1. Na2FeCl2F4 (C2/m): r²SCAN+U separation of the two highest valence bands in the VBM spin channel 0.31 eV
2. CuMg9O10 (C2/m): r2SCAN separation of the two highest valence bands in the VBM spin channel 0.50 eV
3. Li3Ca2RuO6 (C2/m): r2SCAN separation of the two highest valence bands in the VBM spin channel 0.04 eV
4. Tl3Cu2O4 (C2/c): r2SCAN separation of the two highest valence bands in the VBM spin channel 0.05 eV